formula; symmetry; case; method; remark; result; measured
Rb₂In₂SiGe₃O₁₂; P1, No. 1; -; GGA-PBEsol; -; cell volume per atom 13.6 Å³/atom; -
SnGeSb₂S₅; R3m, No. 160; -; r²SCAN+rVV10; -; "G_Hill 14.71 GPa; VRH Young's modulus 37.85 GPa; C11 78.30 GPa; C12 34.01 GPa; C13 22.57 GPa; C33 21.62 GPa"; -
NbVRu; I4mm, No. 107; -; PET-MAD-S 1.6 (machine-learned potential); -; "C44 88.05 GPa; Poisson's ratio (Hill) 0.305; speed of sound (longitudinal, polycrystalline) 5.834 km/s; transverse elastic wave velocity in the polycrystal 3.089 km/s; elastic Debye temperature θD 417.3 K"; -
C11b HfPd₂; -; -; r²SCAN+rVV10+SOC; -; "mean density of states in a window of roughly ±0.2 eV centred on EF 0.569 states/eV per atom; average band velocity magnitude at EF 4.333 10⁵ m/s"; -
PtNiAl₂; P4/mmm, No. 123; -; mBEEF; -; formation energy from the elements -0.96 eV atom⁻¹; -
Sr₂AuNi₂; Immm, No. 71; -; DFT-LDA; -; mean density of states in a window of roughly ±0.2 eV centred on EF 0.548 states/eV per atom; -
NbMnRuIr; F-43m, No. 216; under biaxial strain of +1% in the (111) plane; vdW-DF-cx; -; "mean density of states in a window of roughly ±0.2 eV centred on EF 0.354 states/eV per atom; average band velocity magnitude at EF 4.077 10⁵ m/s; degree of spin polarisation around EF 21.69 %; maximum spin magnetic moment on a single atom 3.824 Bohr magnetons"; -
KHfTe₂; R3m, No. 160; -; r²SCAN+SOC; -; mean density of states in a window of roughly ±0.4 eV centred on EF 0.484 states/eV per atom; -
Na₂AuCuTe₂; P-6m2, No. 187; -; GGA-PBEsol; -; "G_Hill 14.50 GPa; VRH Young's modulus 38.28 GPa; C11 106.2 GPa; C12 66.89 GPa; C13 13.05 GPa; C33 25.87 GPa"; -
Cs₂HfCl₄Br₂; C2/m, No. 12; under biaxial strain of +2% in the (100) plane; optB88-vdW; -; theoretical bandgap energy 3.61 eV; -
Mg₂HfRh₄In; P4/mmm, No. 123; -; GGA-PBEsol; doubtful: the average over energy may be far from the value at the Fermi level itself, and can even change the other way; mean density of states in a window of roughly ±0.2 eV centred on EF 0.214 states/eV per atom; -
Ga2In2As3Sb; Fmm2; -; r²SCAN; -; cell volume per atom 27.0 Å³/atom; -
RbNaCu₂Se₂; P-3m1, No. 164; -; GGA-PBEsol; -; lowest zone-centre optic mode frequency (negative when imaginary) 44.60 1/cm; -
LiInTe2; P3m1; -; r²SCAN; -; "ρ_calc 5.223 g cm⁻³; average nearest-neighbor distance 2.822 Å; unit-cell edge length a 4.293 Å; c-axis length 7.509 Å; ⟨d⟩ from the In site to its 6 NNs 3.004 Å"; LiInTe2 (tetragonal, I-42d): density 4.87 g/cm³
AgIn₂AsS₂; I-4m2, No. 119; at 1 GPa; DFT-LDA; -; cell volume per atom 24.1 Å³/atom; -
TiTa₂Al₂; P4/mbm, No. 127; -; WC; -; mean density of states in a window of roughly ±0.2 eV centred on EF 0.679 states/eV per atom; -